Simulation summary

PBEsol predicts that the sodium lithium gold carbide Na2LiAu3C6 (space group R32) has an electron effective mass of 0.31 m_e.
PBEsol+DMFT predicts that Pt3AgRh4 intermetallic (space group P2/m) has a largest lasting moment of a d shell in the paramagnet of 0.230 μB, a largest instantaneous moment of a d shell of 1.302 μB and a mass enhancement of the quasiparticles of 1.175.
r²SCAN+rVV10 gives VHf2Se3Te3 (space group P3m1) a formation energy of -1.03 eV/atom.
PBEsol predicts that Ni2CoCuIn2 intermetallic (space group P3m1) (under biaxial strain of -3% in the (0001) plane) has a magnetic moment of 0.11 μB/atom.
PBEsol predicts that SnAgGe2Te4 (space group P2/m) (under uniaxial strain of -0.75% in the [010] direction) has a density of states within about 0.2 eV of the Fermi level of 0.422 states/eV per atom, an energy relative to the unstrained cell of 0.287 meV/atom and a uniaxial stress, positive in tension of -0.444 GPa.
r²SCAN+D3(BJ) predicts that Si6H22N2O6P2 (space group P21/c) has a density of 1.387 g/cm³, a mean distance to the nearest neighbour of 1.328 Å, a lattice constant a of 5.935 Å, a lattice constant b of 8.826 Å, a lattice constant c of 17.26 Å and a β of the conventional cell of 93.70 °.
PBEsol0 gives C6HF5O (space group Cc) a theoretical band gap of 4.98 eV.
AM05 predicts that SnPb5S5Se (space group Pm) (remark: doubtful: it includes the strain energy of another functional's geometry) has a formation energy of -0.47 eV/atom.
r2SCAN predicts that Ni2PSb2Cl (space group P21) has a mean distance from the Ni site to its 6 nearest neighbours of 2.505 Å.
PBEsol predicts that FeMnAl2 (space group P4/mmm) has an elastic constant C12 of 99.37 GPa, an elastic constant C13 of 130.0 GPa, an elastic constant C33 of 230.5 GPa, an elastic constant C44 of 142.1 GPa, a largest spin moment on one atom of 2.205 μB and a Poisson's ratio (Hill average) of 0.241.
OFR2 predicts that Ga3AgAsPSe2 (space group P2) (ordered, space group P2) (remark: doubtful: it includes the strain energy of another functional's geometry) has an energy relative to the Pmm2 order of -1.468 meV/atom.
CAM-B3LYP gives the calcium yttrium oxide CaY2O4 (space group Fd-3m) a volume of 15.9 Å³/atom.
r2SCAN predicts that Pb5S2SeTe2 (space group I4mm) (at 4 GPa) has a volume of 28.6 Å³/atom.
SevenNet-0 (machine-learned potential) gives ordered HgSe0.75S0.25 (space group P-43m) a bulk modulus of 43 GPa.
PBEsol gives TiTaNb intermetallic (space group P3m1) (remark: without LO-TO splitting) a highest zone-center phonon of 171 cm-1.
SCAN predicts that PbS2 (space group P63mc) (remark: doubtful: the gap is so narrow that the bands may be inverted) has an electron effective mass of 0.28 m_e.
TM gives C24H10F24N10Rh2 (space group P-1) (at a pressure of 0.5 GPa) a theoretical smallest direct gap of 2.619 eV.
r²SCAN+D4 predicts that K2HgSe2 (space group C2/m) has a formation energy of -0.97 eV/atom.
HSE06 gives Ga8N4P2SbAs (space group Cm) a density of states within about 0.4 eV of the Fermi level of 0.076 states/eV per atom.
PET-OMat-S (machine-learned potential) gives PdNi6Cu2In3 intermetallic (space group P3m1) a lowest optical phonon at the zone centre (negative if imaginary) of 37.88 cm⁻¹.
PBEsol gives AlRbSe2O8 (space group P-3m1) a theoretical smallest direct gap of 2.946 eV.
rev-vdW-DF2 gives CdGeCl4 (space group C2/m) a shear modulus (Hill average) of 10.22 GPa, a Young's modulus (Hill average) of 26.34 GPa and a Poisson's ratio (Hill average) of 0.289.
PBEsol gives MgBa2SO6 (space group Fm-3m) a density of 6.046 g/cm³, a mean distance to the nearest neighbour of 1.969 Å, a lattice constant a of 7.770 Å and a mean distance from the Ba site to its 12 nearest neighbours of 2.757 Å.
rVV10 predicts that Mo3NbSe5Te3 (space group P3m1) has a volume of 23.6 Å³/atom.